First-principles data

We ran r²SCAN on Na₂MgZnB₂N₄ (space group C222, No. 21) (remark: doubtful: the cell and its end members may not have kept one structure) and found that its energy of mixing ΔE_mix (reference states: NaMgBN₂ and NaZnBN₂, both in space group I4̄m2) is 0.576 meV/atom.